First-principles data

formula, symmetry, system, method, remark, result
NTa, "P6̄2m, #189", "In impurity, rich limits from the elemental reference phases or the onset of spontaneous vacancy formation, neglecting secondary compound phases", optB86b-vdW on r²SCAN geometries, the same calculation in r2SCAN missed its lab check; may not be converged with the cell's size; this route is in doubt, "Q (V_Ta mechanism, equilibrium, Ta-rich, from the most stable site) 7.50 eV; Q (V_Ta mechanism, equilibrium, N-rich, from the most stable site) 4.82 eV"
ordered inverse spinel O₄SnZn₂, "P4₁22, #91", zirconium substitutional on tin (Zr(Sn)), DFT-r2SCAN, -, "shortest Zr–O bond length, q = 0 2.04 Å; off-centre displacement of the Zr atom at charge 0 0.09 Å"
Al₂Cu, "I4/mcm, #140", "randomly distributed Rh_Cu substitutional defects, defect-to-lattice-site ratio 11.9:100, corresponding to 36% of the copper positions", DFT-PBEsol, -, "RMS atomic displacement from lattice sites 0.09 Å; ε_max, largest principal strain against the volume-matched perfect crystal, in any cell, ±2 pp 2.0 %"
HfO₄Zr, "Pc, #7", "tungsten–hydrogen defect pair (W(Hf)–Hᵢ), overall spin moment 1 μB when the defect charge is 0, 2 μB when it is -1, metastable arrangement when it is 0", DD-r²SCAN, such values missed their lab check, "PL FWHM (0 K, electron capture, initial charge 0) 0.56 eV"
adsorbate-free GaAs(110), -, "reaction AsH3(g) → AsH2* + H* (dissociative adsorption; AsH2 goes to the Al atom and H to the As atom) at two bonded surface atoms (bare Al and bare As), cell cross-section 1.35 nm² parallel to the surface", transition-state theory on rev-vdW-DF2//r²SCAN+rVV10, r2SCAN+rVV10 missed its lab check on barriers; a higher saddle may lie on the way, "log10 of the rate in s⁻¹ per unoccupied site for gas-phase reactant at 1 Torr crossing the barrier at 400 °C 0.2; log10 of the rate in s⁻¹ per unoccupied site for gas-phase reactant at 1 Torr crossing the barrier at 550 °C 0.7; log10 of the rate in s⁻¹ per unoccupied site for gas-phase reactant at 1 Torr crossing the barrier at 700 °C 1.1; log k (base 10, s⁻¹) referenced to the adsorbed state, T = 400 °C 6.1; log k (base 10, s⁻¹) referenced to the adsorbed state, T = 550 °C 7.4; log k (base 10, s⁻¹) referenced to the adsorbed state, T = 700 °C 8.2"
"RuCp2 adsorbed on GaN(10-10), with one OH on each top Ga and one H on each top N", -, associative (non-dissociative) adsorption at 1.01 nm⁻², HSE06-D3//r²SCAN+rVV10, not checked against measurements, adsorbate binding energy E_b (more negative = stronger binding) -0.63 eV
diamond (C), -, "germanium–magnesium defect pair (Ge(C)–Mg(C)), charge +1, spin 1/2, about Cs symmetry, nucleus: Mg with 9 C at 1.83 to 2.12 Å and 1 Ge at 2.25 Å, part of the defect, 1.86 Å from the atom with the most spin", PBEsol on HSE06 geometries, -, C_Q(²⁵Mg) -11.2 MHz; spin density integrated over the atom's Voronoi cell 0.027 electrons
pristine AlN(101̄0), -, "band of the antisymmetric Al-N stretch of N bonded to three Al and Hf (mixed with the Hf-N stretch of N bonded to three Al and Hf; the highest in wavenumber of 3 such; one mode per cell) at the reacting site after the step Hf(NMe2)4 → Hf(NMe2)3* + NMe2*, cell covering 0.9 square nanometres", r²SCAN+rVV10, not checked against measurements; the product may have lower forms, infrared intensity per cell for polarization perpendicular to the surface 43 km/mol